{"compound": "Ti2Mo2Ru", "space_group": "#139", "system": "uniaxial ε_[100] = +2.4%, ε⊥ = 0", "method": "MACE-MPA-0 (machine-learned potential)", "E_strain [meV/atom]": 10.93, "applied uniaxial stress (σ > 0 for tension) [GPa]": 9.260}
{"compound": "B4SbAsP2", "space_group": "Pm", "system": "+3% shear strain between [010] and [001]", "method": "DFT (PBEsol)", "E_strain [meV/atom]": 3.849, "shear stress [GPa]": 3.065}
{"compound": "C6H8N10O10", "space_group": "#2", "system": "biaxial ε∥ = -0.5%, (001) plane", "method": "r²SCAN+D3(BJ)", "E_strain [meV/atom]": 0.044, "mean biaxial stress (tension positive) [GPa]": -0.158}
{"compound": "K2LiScBr6", "space_group": "#87", "system": "biaxial ε∥ = +1.5%, (001) plane", "method": "r2SCAN meta-GGA", "E_strain [meV/atom]": 1.195, "mean biaxial stress (tension positive) [GPa]": 0.430}
{"compound": "Co3Al2", "space_group": "#123", "system": "biaxial ε∥ = +0.5%, (001) plane", "method": "SevenNet-0 (machine-learned potential)", "E_strain [meV/atom]": 0.327, "mean biaxial stress (tension positive) [GPa]": 0.915}
{"compound": "GeSiO4", "space_group": "#20", "system": "biaxial ε∥ = +1.5%, (010) plane", "method": "DFT (PBEsol)", "E_strain [meV/atom]": 0.419, "mean biaxial stress (tension positive) [GPa]": 0.670}
{"compound": "C4Cl4S3", "space_group": "#2", "system": "biaxial ε∥ = +0.75%, (001) plane", "method": "r²SCAN+rVV10", "E_strain [meV/atom]": 0.184, "mean biaxial stress (tension positive) [GPa]": 0.165}
{"compound": "Cs4Au2AsP", "space_group": "#38", "system": "uniaxial strain ∥ [100]: -2.4%", "method": "PET-OMAD-S (machine-learned potential)", "E_strain [meV/atom]": 0.918, "applied uniaxial stress (σ > 0 for tension) [GPa]": -0.324}
{"compound": "α-cristobalite SiO2", "space_group": "P41212", "system": "+4.5% shear strain between [001] and [100]", "method": "r2SCAN meta-GGA", "E_strain [meV/atom]": 6.844, "shear stress [GPa]": 3.348}
{"compound": "TaAg8", "space_group": "#139", "system": "biaxial ε∥ = +0.8%, (001) plane", "method": "PET-OMat-S (machine-learned potential)", "E_strain [meV/atom]": 0.236, "mean biaxial stress (tension positive) [GPa]": 0.255}
{"compound": "β-PbO2", "system": "(001) biaxial strain, ε∥ = +3%, ε⊥ = 0", "method": "WC", "E_strain [meV/atom]": 18.04, "mean biaxial stress (tension positive) [GPa]": 6.306}
{"compound": "BaAg2SiSe2Te2", "space_group": "#42", "system": "uniaxial strain ∥ [001]: +3%", "method": "DFT (PBEsol)", "E_strain [meV/atom]": 1.597, "applied uniaxial stress (σ > 0 for tension) [GPa]": 0.610}
{"compound": "Ruddlesden-Popper Ba2ZrO4", "system": "uniaxial strain ∥ [001]: +3%", "method": "rigid-ion Morse (force field)", "E_strain [meV/atom]": 7.753, "applied uniaxial stress (σ > 0 for tension) [GPa]": 4.611}
{"compound": "Ga2ScAl3N4P2", "space_group": "#8", "system": "(001) biaxial strain, ε∥ = +2%, ε⊥ = 0", "method": "N12", "E_strain [meV/atom]": 9.065, "mean biaxial stress (tension positive) [GPa]": 5.146}
{"compound": "B2 PdAl", "system": "uniaxial strain ∥ [111]: +1%", "method": "MACE-MPA-0 (machine-learned potential)", "E_strain [meV/atom]": 0.841, "applied uniaxial stress (σ > 0 for tension) [GPa]": 1.850}
{"compound": "TaP", "space_group": "#109", "system": "biaxial ε∥ = +3%, (100) plane", "method": "vdW-DF-cx", "E_strain [meV/atom]": 28.10, "mean biaxial stress (tension positive) [GPa]": 9.524}
{"compound": "Cr3Ge", "space_group": "Fm-3m", "system": "-0.5% biaxial strain in the (111) plane", "method": "DFT-LDA", "remark": "doubtful", "E_strain [meV/atom]": 0.786, "mean biaxial stress (tension positive) [GPa]": -2.249}
{"compound": "W2S2SeTe", "space_group": "#156", "system": "(0001) biaxial strain, ε∥ = -3%, ε⊥ = 0", "method": "r²SCAN+D3(BJ)", "E_strain [meV/atom]": 31.44, "mean biaxial stress (tension positive) [GPa]": -8.769}
{"compound": "ilmenite-type ZnSiO3", "space_group": "R-3", "system": "+2% biaxial strain in the (10-10) plane, other dimensions held", "method": "r2SCAN meta-GGA", "E_strain [meV/atom]": 9.898, "mean biaxial stress (tension positive) [GPa]": 8.753}
{"compound": "Pb4SnS2Se3", "space_group": "R-3m", "system": "+1% biaxial strain in the (0001) plane", "method": "CHGNet 0.3.0 (machine-learned potential)", "E_strain [meV/atom]": 0.376, "mean biaxial stress (tension positive) [GPa]": 0.210}
{"compound": "ZrMo2O8", "space_group": "#164", "system": "uniaxial strain ∥ [11-20]: -2%", "method": "rev-vdW-DF2", "E_strain [meV/atom]": 1.160, "applied uniaxial stress (σ > 0 for tension) [GPa]": -1.148}
{"compound": "MgCd2Hg2Se5", "space_group": "I-4m2", "system": "+1.6% biaxial strain in the (001) plane, other dimensions held", "method": "DFT (PBEsol)", "E_strain [meV/atom]": 4.356, "mean biaxial stress (tension positive) [GPa]": 1.616}
{"compound": "chalcopyrite ZnSnAs2", "system": "uniaxial ε_[110] = +2.4%, ε⊥ = 0", "method": "PET-OMAD-S (machine-learned potential)", "E_strain [meV/atom]": 4.349, "applied uniaxial stress (σ > 0 for tension) [GPa]": 2.298}
{"compound": "LaZrN2", "space_group": "R-3m", "system": "+0.75% biaxial strain in the (0001) plane", "method": "PET-MAD-S 1.6 (machine-learned potential)", "E_strain [meV/atom]": 1.424, "mean biaxial stress (tension positive) [GPa]": 2.067}
{"compound": "Ag5Pd3Al", "space_group": "#44", "system": "biaxial ε∥ = +1.2%, (010) plane", "method": "CHGNet 0.3.0 (machine-learned potential)", "E_strain [meV/atom]": 1.796, "mean biaxial stress (tension positive) [GPa]": 1.417}
{"compound": "AgAuGa2Se4", "space_group": "I-4", "system": "+1.5% uniaxial strain along [100]", "method": "r2SCAN meta-GGA", "E_strain [meV/atom]": 0.636, "applied uniaxial stress (σ > 0 for tension) [GPa]": 0.567}
{"compound": "1T-PdSe2", "system": "uniaxial strain ∥ [0001]: -2.4%", "method": "MACE-MPA-0 (machine-learned potential)", "E_strain [meV/atom]": 1.472, "applied uniaxial stress (σ > 0 for tension) [GPa]": -1.013}
{"compound": "Zr2WSi2", "space_group": "#127", "system": "biaxial ε∥ = +1.6%, (001) plane", "method": "MACE-MPA-0 (machine-learned potential)", "E_strain [meV/atom]": 8.062, "mean biaxial stress (tension positive) [GPa]": 4.702}
{"compound": "hexagonal FeGe", "space_group": "#191", "system": "uniaxial strain ∥ [11-20]: +1.6%", "method": "r2SCAN meta-GGA", "remark": "doubtful", "E_strain [meV/atom]": 2.365, "applied uniaxial stress (σ > 0 for tension) [GPa]": 3.141}
{"compound": "AgFeSnSe4", "space_group": "#74", "system": "biaxial ε∥ = +1%, (001) plane", "method": "SevenNet-0 (machine-learned potential)", "E_strain [meV/atom]": 0.713, "mean biaxial stress (tension positive) [GPa]": 0.491}
{"compound": "Sc4Pt3Zn", "space_group": "#123", "system": "biaxial ε∥ = -0.8%, (001) plane", "method": "PET-OMat-S (machine-learned potential)", "E_strain [meV/atom]": 1.104, "mean biaxial stress (tension positive) [GPa]": -1.196}
{"compound": "Al8PAs5Sb2", "space_group": "#160", "system": "biaxial ε∥ = -1%, (11-20) plane", "method": "DFT (PBEsol)", "E_strain [meV/atom]": 2.160, "mean biaxial stress (tension positive) [GPa]": -1.403}